| crystal | symmetry | method | remark | onset of strong absorption (10 per μm) [eV] | reflectance at 589 nm [%] | refractive index at 589 nm | extinction coefficient at 589 nm | refractive index at 193 nm | extinction coefficient at 193 nm | measured |
|---|---|---|---|---|---|---|---|---|---|---|
| RhPSe | P213 | r²SCAN | - | 1.883 | 53.50 | 5.960 | 1.682 | 1.399 | 2.330 | - |
| trigonal AgLaO8SSe | P3m1 | HSE | - | 6.756 | 6.078 | 1.654 | 0.000 | 1.971 | 0.079 | - |
| orthorhombic In5S3Sb3 | Pmm2 | TM | - | 1.737 | 33.99 | 3.601 | 0.806 | 1.046 | 1.801 | - |
| Sb2OS2 | Cmc21 | GW (G0W0@r2SCAN) | - | 2.312 | 34.71 | 3.858 | 0.183 | 1.468 | 2.186 | Sb2OS2 (kermesite, P-1): refractive index 2.75 (at 589 nm, anisotropic crystal) |
| wurtz-stannite Ag2CdGeS4 | - | GGA-PBEsol | - | 2.247 | 26.22 | 3.047 | 0.378 | 2.186 | 1.746 | - |
| orthorhombic GeN4Y2Zn | Fmm2 | HSE | - | 3.681 | 18.64 | 2.519 | 0.000 | 2.238 | 1.754 | - |
| tetragonal Ca4GeSTe4 | I4 | r²SCAN | - | 2.766 | 26.83 | 3.149 | 0.002 | 1.730 | 1.939 | - |
| cubic Mg4OSe3 | Pm-3m | ωB97X | - | 8.521 | 9.754 | 1.908 | 0.000 | 2.161 | 0.000 | - |
| rhombohedral HS2V | R3m | rev-vdW-DF2 | - | 2.005 | 51.90 | 5.966 | 1.043 | 1.020 | 2.005 | - |
| cubic BC4CuN4 | P-43m | GW (G0W0@r2SCAN) | - | 5.144 | 7.587 | 1.760 | 0.000 | 1.603 | 0.941 | - |
| triclinic ordered ZrMo1.5W0.5O8 | P1 | r²SCAN | - | 3.750 | 16.87 | 2.394 | 0.000 | 2.085 | 1.279 | - |
| 2H-SiC | P63mc | r²SCAN | - | 5.305 | 20.32 | 2.642 | 0.000 | 4.324 | 1.406 | refractive index 2.6686 (2H, at 500 nm) |
| monoclinic ordered Sn0.4Ge0.6S0.2Te0.5Se0.3 | Pm | MVS | doubtful: so small a gap may close between the k-points | 0.874 | 60.43 | 4.910 | 3.835 | 1.331 | 2.052 | - |
| delafossite AgAlO2 | R-3m | r²SCAN | - | 3.386 | 17.66 | 2.450 | 0.000 | 0.927 | 1.136 | - |
| tetragonal B2Ba2N6PbSr3 | I4mm | GGA-PBEsol | - | 1.932 | 29.25 | 3.129 | 0.802 | 1.890 | 0.983 | - |
| InAl4Sb5 | Imm2 | r2SCAN+D4 | - | 2.224 | 38.74 | 4.279 | 0.266 | 0.830 | 2.265 | - |
| PbGe2Si5 | Fmm2 | r²SCAN | - | 1.872 | 45.77 | 4.957 | 1.037 | 0.956 | 2.590 | - |
| tetragonal CaMgMo2O12Te2 | P-4 | DD-r2SCANH | - | 5.013 | 12.27 | 2.078 | 0.000 | 2.452 | 0.713 | - |
| orthorhombic AuBaTe3Y | Cmcm | GGA-PBEsol | - | 1.992 | 39.20 | 4.279 | 0.532 | 1.531 | 1.983 | - |
| monoclinic Ga2SSeTe | Cc | GGA-PBEsol | - | 2.311 | 30.92 | 3.490 | 0.220 | 1.810 | 2.066 | - |
| Pb8Se3Te4S | Pm | HSE | - | 1.712 | 53.48 | 6.031 | 1.555 | 0.984 | 1.438 | - |
| orthorhombic CaMo2O10Pb3 | Pmm2 | r2SCAN+rVV10 | - | 2.809 | 17.40 | 2.431 | 0.000 | 2.173 | 1.036 | - |
| monoclinic ordered Mg0.4Cd0.1Hg0.5S0.2Se0.8 | Pm | r²SCAN | - | 2.166 | 23.02 | 2.761 | 0.450 | 2.138 | 1.612 | - |
| rhombohedral Ga6N5P | R3 | TASK | - | 4.303 | 18.33 | 2.498 | 0.003 | 2.720 | 1.277 | - |